Simulation summary

aqueous cleavage of the Si-C bond of Si(OH)3-CH=CH2 (a cluster model of a low-k film, as made or after a plasma) by HF, extra explicit waters: 3, etchant: 1 M, mechanism: direct (no adduct), path: alternative to the lowest found / r2SCAN-D4/SMD//B3LYP-D4 (remark: this method missed its lab check) / activation free energy at 25 °C (largest rise from the reactants or any earlier minimum): 121.1 kJ/mol
the aqueous oxidation of the Si-Si bond of SiH2(OH)-SiH2SiH3 (a cluster model of silicon) by HO2⁻, 3 further explicit waters, etchant at 1 mol/L, multistep oxidation / ωB97M-V/SMD//B3LYP-D4 (remark: this method missed its lab check) / activation free energy at 25 °C (largest rise from the reactants or any earlier minimum): 23.8 kJ/mol / decadic logarithm of the Eyring–Polanyi rate per bond in s⁻¹ at 25 °C with etchant at 1 mol dm⁻³: 8.6 / dilute-limit log k at 25 °C (k = second-order Eyring rate constant per bond in M⁻¹ s⁻¹): 9.9
oxidation by aqueous H2O2 of the Si–Si bond in silicon modeled as a SiH2(OH)–SiH2OH cluster, extra explicit H2O: 3, etchant: 1 mol/L, reaction type: multistep oxidation / LC-ωPBE-D3(BJ)/SMD//B3LYP-D4 (remark: this method missed its lab check) / activation free energy at 25 °C (largest rise from the reactants or any earlier minimum): 110.7 kJ/mol / decadic logarithm of the Eyring–Polanyi rate per bond in s⁻¹ at 25 °C with etchant at 1 mol dm⁻³: -6.6
Ge-Si bond breaking by HF(aq) in SiGe modeled as a Ge(GeH3)(SiH3)(OH)-SiH3 cluster, direct mechanism with no adduct intermediate, 3 additional explicit waters, etchant concentration 1 mol/L / ωB97M-V/SMD//B3LYP-D4 (remark: this method missed its lab check; ωB97M-V's barriers for Ge and SiGe are far above those from measured etch rates) / activation free energy at 25 °C (largest rise from the reactants or any earlier minimum): 154.1 kJ/mol / decadic logarithm of the Eyring–Polanyi rate per bond in s⁻¹ at 25 °C with etchant at 1 mol dm⁻³: -14.2 / dilute-limit log k at 25 °C (k = second-order Eyring rate constant per bond in M⁻¹ s⁻¹): -14.2
aqueous cleavage of the As-O bond of As(OH)2-OAs(OH)2 (a cluster model of the native oxide of a III-V compound of As) by OH⁻, 3 further explicit waters, etchant at 1 mol/L, a second alternative to the lowest path found, dissociative path / ωB97M-V/C-PCM//B3LYP-D4 (remark: this method missed its lab check; rough, as a constrained structure stands in for a saddle) / activation free energy at 25 °C (largest rise from the reactants or any earlier minimum): 72.5 kJ/mol
H3PO4-mediated Si–N bond cleavage in the Si(NH2)2F-NHSiH3 cluster model of SiN_x in water, 6 additional explicit H₂O, etchant at 1 mol L⁻¹, alternative pathway (associative) rather than the lowest found / ωB97M-V/C-PCM//B3LYP-D4 (remark: this method missed its lab check; ωB97M-V's Si-N barriers are far below those from measured etch rates) / activation free energy at 25 °C (largest rise from the reactants or any earlier minimum): 32.5 kJ/mol
Ge(GeH3)F2-H + H2O2 reaction (Ge–H oxidation, aqueous, Ge cluster model), extra explicit H2O: 3, etchant: 1 mol/L, reaction type: multistep oxidation / PBE0-D3(BJ)/SMD//B3LYP-D4 (remark: this method missed its lab check; ωB97M-V's barriers for Ge and SiGe are far above those from measured etch rates) / activation free energy at 25 °C (largest rise from the reactants or any earlier minimum): 118.5 kJ/mol / decadic logarithm of the Eyring–Polanyi rate per bond in s⁻¹ at 25 °C with etchant at 1 mol dm⁻³: -8.0
aqueous-phase scission of the germanium–oxygen bond in Ge(OH)2F-OGe(OH)3 (a molecular model for GeO2) by H2O2 (whose oxygen–oxygen bond stays intact), 3 added explicit waters, c(etchant) = 1 mol/L, along the associative path / ωB97M-V/C-PCM//B3LYP-D4 (remark: this method missed its lab check) / activation free energy at 25 °C (largest rise from the reactants or any earlier minimum): 37.7 kJ/mol / decadic logarithm of the Eyring–Polanyi rate per bond in s⁻¹ at 25 °C with etchant at 1 mol dm⁻³: 6.2
aqueous cleavage of the Ge-Ge bond of Ge(OGeH3)3-GeH3 (a cluster model of germanium under its native oxide) by water, 3 additional explicit water molecules, pure water, associative mechanism / r2SCAN-D4/SMD//B3LYP-D4 (remark: this method missed its lab check; ωB97M-V's barriers for Ge and SiGe are far above those from measured etch rates) / activation free energy at 25 °C (largest rise from the reactants or any earlier minimum): 142.5 kJ/mol / log₁₀(k_TST/s⁻¹) per bond (pure H₂O, 25 °C): -12.2
Si(GeH3)(SiH3)(OH)-SiH3/H2O etch reaction (SiGe cluster model, Si-Si bond breaking, aqueous), alt. to lowest path found, associative mechanism, pure H₂O, 3 additional explicit H₂O / ωB97M-V/SMD//B3LYP-D4 (remark: this method missed its lab check) / activation free energy at 25 °C (largest rise from the reactants or any earlier minimum): 108.3 kJ/mol
the aqueous cleavage of the Si-H bond of Si(OH)3-H by HF2⁻, 3 further explicit waters, etchant at 1 mol/L, associative path / DLPNO-CCSD(T)/CBS//B3LYP-D4 plus ωB97M-V/SMD solvation (remark: this method missed its lab check) / activation free energy at 25 °C (largest rise from the reactants or any earlier minimum): 61.1 kJ/mol / decadic logarithm of the Eyring–Polanyi rate per bond in s⁻¹ at 25 °C with etchant at 1 mol dm⁻³: 2.1
aqueous cleavage of the Ge-Si bond of GeH-Si at a corner of a ten-atom cage cut from silicon and capped with H, as on a (111) face, with Si elsewhere (a cluster model of SiGe) by OH⁻, direct mechanism with no adduct intermediate, 3 additional explicit waters, etchant concentration 1 mol/L / PBE0-D3(BJ)/SMD//B3LYP-D4 (remark: this method missed its lab check; ωB97M-V's barriers for Ge and SiGe are far above those from measured etch rates) / activation free energy at 25 °C (largest rise from the reactants or any earlier minimum): 130.9 kJ/mol / decadic logarithm of the Eyring–Polanyi rate per bond in s⁻¹ at 25 °C with etchant at 1 mol dm⁻³: -10.1